With r²SCAN, we obtain for Pb2(SO4)F2 (#15) a net magnetization of 0.00 μ_B/atom.

With r2SCAN+rVV10, we obtain for NaGe2As2 (R-3m) a net magnetization of 0.00 μ_B/atom.

Calculations on PbHfO3 (Amm2) with LDA yield a net magnetization of 0.00 μ_B/atom.

Calculations on SrCdS2 (Pnma) with r²SCAN yield a net magnetization of 0.00 μ_B/atom.

With r2SCAN+rVV10, we obtain for NaFeSe2 (#15) a net magnetization of 0.00 μ_B/atom.

Calculations on Hg3SiF6 (#10) with r2SCAN+rVV10 yield a net magnetization of 0.00 μ_B/atom.

Calculations on TaTe4 (P4/mcc) with r²SCAN yield a net magnetization of 0.00 μ_B/atom.

Calculations on Li3Pd2ZnGe2 (#115) with r²SCAN yield a net magnetization of 0.00 μ_B/atom.

Calculations on Nb3TcH8 (#221) with r²SCAN yield a net magnetization of 0.00 μ_B/atom.

Calculations on SrGeSe2 (#9) with r2SCAN+rVV10 yield a net magnetization of 0.00 μ_B/atom.

With r²SCAN, we obtain for V2PN (P63/mmc) a net magnetization of 0.00 μ_B/atom.

With r²SCAN, we obtain for PtCuSb (F-43m) a net magnetization of 0.00 μ_B/atom.

With r2SCAN+rVV10, we obtain for MgBe2Cl6 (#21) a net magnetization of 0.00 μ_B/atom.

With r2SCAN+D4, we obtain for ZrBrCl2 (#63) a net magnetization of 0.00 μ_B/atom.

Calculations on PrPdCd4 (Cmmm) with r²SCAN (remark: 4f moments left out) yield a net magnetization of 0.00 μ_B/atom.

Calculations on Sc3AgBe3Si2 (#189) with r²SCAN yield a net magnetization of 0.00 μ_B/atom.

With r²SCAN, we obtain for YOs2SiC (#63) a net magnetization of 0.00 μ_B/atom.

Calculations on KPH2 (#44) with r²SCAN yield a net magnetization of 0.00 μ_B/atom.

With r²SCAN, we obtain for Na4In2O (#65) a net magnetization of 0.00 μ_B/atom.

With r2SCAN+D4, we obtain for Bi4SI2 (#12) a net magnetization of 0.00 μ_B/atom.

With r2SCAN+rVV10, we obtain for K4AuIn12Bi10 (#217) a net magnetization of 0.00 μ_B/atom.

Calculations on BaSrBi (#139) with r2SCAN+rVV10 yield a net magnetization of 0.00 μ_B/atom.

Calculations on NaLaS2 (#194) with r²SCAN yield a net magnetization of 0.00 μ_B/atom.

Calculations on Cd2ZnTeO6 (R3) with r²SCAN yield a net magnetization of 0.00 μ_B/atom.